Calculated properties

Calculations on the reaction of Si(OH)$_{3}$-SiH$_{3}$ with H$_{2}$O$_{2}$/HCl in water (Si-Si bond oxidation, silicon cluster model) (3 further explicit waters, etchant at 1 mol/L, its parts already together, multistep oxidation) with ωB97M-V/C-PCM//B3LYP-D4 (remark: this method missed its lab check; the change with temperature is unreliable) yield a per-bond log10 TST rate (rate in s⁻¹) for 1 M preassociated etchant at T = 80 °C of -1.0.

Calculations on gaseous N2H2 (name: diazene) with ωB97M-V//ωB97X-D3(BJ) yield a vertical ionization energy of 10.24 eV and an adiabatic IP of 9.53 eV.

With LAK on r2SCAN geometries, we obtain for an In atom (bonded to 5 O; to 4 O without the defect; 2.39 Å from the defect) at interstitial H (charge -1; as a hydroxyl; nearest metals Ga at 2.4 Å, In at 2.4 Å, Zn at 2.4 Å, In at 2.7 Å and Ga at 3.4 Å) in melt-quenched amorphous InGaZnO$_{4}$ (quench rate 3 K/ps) (remark: such values missed their lab check, which had only other elements; a learned potential made the glass; metals trap two of the electrons, and in HSE06 such forms are almost never as stable as charge +1; includes a lasting rearrangement of the glass) a C_Q(¹¹⁵In) of -153 MHz.

With ωB97X-D3(BJ), we obtain for gaseous AlMeEt⁻ (singlet, anion of: ethyl(methyl)aluminium) a ZPE of 2.647 eV.

With ωB97M-V/C-PCM//B3LYP-D4, we obtain for the aqueous cleavage of the Ge-O bond of GeCl3-OGeH3 (a cluster model of GeO2) by HCl (3 further explicit waters, etchant at 1 mol/L, its parts already together, associative path) (remark: this method missed its lab check) a G(product complex) − G(separated reactants) at 25 °C of 31.7 kJ/mol.

Calculations on a defect pair of a fluorine substitutional on oxygen and an arsenic substitutional on silicon (FO–AsSi) in alpha-quartz SiO$_{2}$ (space group P3$_{2}$21, no. 154) (charge -2, atom: F with 1 Si at 1.74 Å, part of the defect) with DFT-r2SCAN yield a ground-state q$_{Bader}$(F) of -0.88 e.

With r2SCAN-D4//ωB97X-D3(BJ), we obtain for the gas-phase dissociation SiHMeCl2 → SiHMeCl + Cl (remark: not checked against measurements) a bond dissociation energy at 0 K of 4.73 eV.

Calculations on a Cl atom (in AlCl2; bonded to Al) of reacted AlCl3 (split into AlCl2 (on Ru) and Cl (on Ru)) on uncovered (0001) face of ruthenium (coverage 0.99 per nm²) with PBEsol ΔSCF on r2SCAN+rVV10 geometries (remark: not checked against measurements; other products may be lower) yield a BE(Cl 2p3/2) + Φ(adsorbate-free surface) − BE(Cl 2p3/2, Cl bonded to Al in AlCl$_{3}$ gas) of -2.92 eV.